Q: What does r2SCAN give for V2MnFe [P4/mmm]?
A: The optical absorption per unit volume of a small spherical particle in water between 400 and 700 nm is 11 μm²/μm³ and the optical absorption per unit volume of a small spherical particle in water between 700 and 1350 nm is 6.3 μm²/μm³.

Task: estimate the r2SCAN result for BaMgPtAg [R3m].
Answer: optical absorption per unit volume of a small spherical particle in water between 400 and 700 nm 24 μm²/μm³ and optical absorption per unit volume of a small spherical particle in water between 700 and 1350 nm 7.3 μm²/μm³

Q: What does r2SCAN give for Rh2CuZn3 [P4/mmm]?
A: The optical absorption per unit volume of a small spherical particle in water between 400 and 700 nm is 18 μm²/μm³ and the optical absorption per unit volume of a small spherical particle in water between 700 and 1350 nm is 5.7 μm²/μm³.

Task: estimate the r2SCAN result for Nb4GeC2P [P-6m2].
Answer: optical absorption per unit volume of a small spherical particle in water between 400 and 700 nm 13 μm²/μm³ and optical absorption per unit volume of a small spherical particle in water between 700 and 1350 nm 4.5 μm²/μm³

Q: What does r2SCAN give for Zr3RhC [Cmcm]?
A: The optical absorption per unit volume of a small spherical particle in water between 400 and 700 nm is 17 μm²/μm³ and the optical absorption per unit volume of a small spherical particle in water between 700 and 1350 nm is 4.9 μm²/μm³.

Task: estimate the r2SCAN result for Pd8AuAl2 [Immm].
Answer: optical absorption per unit volume of a small spherical particle in water between 400 and 700 nm 18 μm²/μm³ and optical absorption per unit volume of a small spherical particle in water between 700 and 1350 nm 4.5 μm²/μm³

Q: What does r2SCAN give for YScRuIr [F-43m]?
A: The optical absorption per unit volume of a small spherical particle in water between 400 and 700 nm is 20 μm²/μm³ and the optical absorption per unit volume of a small spherical particle in water between 700 and 1350 nm is 6.0 μm²/μm³.

Q: What does r2SCAN give for Ba3Au9Sn2 [Immm]?
A: The optical absorption per unit volume of a small spherical particle in water between 400 and 700 nm is 25 μm²/μm³ and the optical absorption per unit volume of a small spherical particle in water between 700 and 1350 nm is 4.8 μm²/μm³.